{"compound": "amorphous InGaZnO4 of low density (4.75 g/cm³)", "system": "O atom (bonded to 2 In and 1 Ga; 3.42 Å from the defect) at an O vacancy holding one H (charge +1; as H on metal; the missing O was bonded to 1 In, 1 Ga and 1 Zn; nearest metals Zn at 1.8 Å, Ga at 2.2 Å, In at 2.2 Å, Ga at 3.2 Å and Zn at 3.7 Å)", "method": "r2SCAN meta-GGA", "remark": "not checked against measurements; a learned potential made the glass; without the cell's charged background, about 0.2 eV higher per unit of positive charge; with the core hole its sign may differ", "initial-state ΔBE(O 1s) vs. the O mean in the defect-free film [eV]": 0.22, "initial-state O 1s core-level binding energy shift relative to the same atom in the defect-free structure [eV]": 0.01}